Calculated properties

compound & space group & measured & functional & result \\
\hline
magnesium vanadium oxide (Mg$_{4}$V$_{2}$O$_{9}$) & #165 & - & r²SCAN & ρ 3.83 g/cm3; decomposition energy ΔE$_{d}$ (compound minus competing phases) 70 meV/atom; crystal binding energy relative to isolated atoms 5.57 eV/atom \\
TiHfMg$_{2}$Cu$_{4}$O$_{8}$ & #5 & - & r²SCAN & ρ 5.75 g/cm3; decomposition energy ΔE$_{d}$ (compound minus competing phases) 36 meV/atom; crystal binding energy relative to isolated atoms 5.55 eV/atom \\
A15 triniobium germanide & - & density 8.47 g/cm³ (β-W type, X-ray density) & r²SCAN & ρ 8.56 g/cm3; decomposition energy ΔE$_{d}$ (compound minus competing phases) 50 meV/atom; crystal binding energy relative to isolated atoms 6.13 eV/atom; electronic DOS g(E$_{F}$) 1.34 per eV per atom \\
zinc silicon diarsenide (ZnSiAs$_{2}$) & #24 & ZnSiAs2 (I-42d): density 4.69 g/cm³ (298 K, pycnometry) & r2SCAN+rVV10 & ρ 4.76 g/cm3; crystal binding energy relative to isolated atoms 3.41 eV/atom \\
sodium gold sulfide (NaAuS) & #12 & - & r²SCAN & ρ 5.47 g/cm3; decomposition energy ΔE$_{d}$ (compound minus competing phases) 32 meV/atom; crystal binding energy relative to isolated atoms 3.24 eV/atom \\
zirconium selenide (Zr$_{2}$Se$_{3}$) & #12 & - & r2SCAN+rVV10 & ρ 6.09 g/cm3; decomposition energy ΔE$_{d}$ (compound minus competing phases) 11 meV/atom; crystal binding energy relative to isolated atoms 5.60 eV/atom; electronic DOS g(E$_{F}$) 0.49 per eV per atom \\
sodium aluminum telluride (NaAlTe$_{2}$) & #122 & - & r2SCAN+rVV10 & ρ 3.82 g/cm3; crystal binding energy relative to isolated atoms 3.27 eV/atom \\
Li6WNiAs4 & I222 & - & r2SCAN+rVV10 & ρ 4.77 g/cm3; decomposition energy ΔE$_{d}$ (compound minus competing phases) 44 meV/atom; crystal binding energy relative to isolated atoms 3.51 eV/atom \\
intermetallic Sc$_{2}$HfTaRu$_{4}$ & #123 & - & PBEsol & ρ 11.17 g/cm3; decomposition energy ΔE$_{d}$ (compound minus competing phases) -4 meV/atom; electronic DOS g(E$_{F}$) 0.27 per eV per atom \\
silver nickel oxide (Ag$_{2}$NiO$_{3}$) & #12 & - & r2SCAN+U & ρ 7.17 g/cm3; decomposition energy ΔE$_{d}$ (compound minus competing phases) 44 meV/atom; electronic DOS g(E$_{F}$) 0.10 per eV per atom \\
NaLiYScSeS3 & R3m & - & r²SCAN & ρ 3.36 g/cm3; decomposition energy ΔE$_{d}$ (compound minus competing phases) 26 meV/atom; crystal binding energy relative to isolated atoms 4.80 eV/atom \\
hafnium zirconium nitride (HfZr$_{2}$N$_{4}$) & #227 & - & r²SCAN & ρ 7.33 g/cm3; decomposition energy ΔE$_{d}$ (compound minus competing phases) 51 meV/atom; crystal binding energy relative to isolated atoms 7.05 eV/atom \\